Calculated properties

At the r2SCAN level, Ba4PtCu3 (space group Amm2, orthorhombic) shows a crystal density of 6.10 g cm⁻³, a decomposition energy (negative if stable) of 76 meV per atom, a cohesive energy Ec of 3.42 eV/atom and a DOS at the Fermi level of 0.72 per eV per atom. According to r2SCAN, LaPtP (space group P-6m2, hexagonal) has a crystal density of 9.52 g cm⁻³, a decomposition energy (negative if stable) of -85 meV per atom, a cohesive energy Ec of 5.88 eV/atom and a DOS at the Fermi level of 0.40 per eV per atom.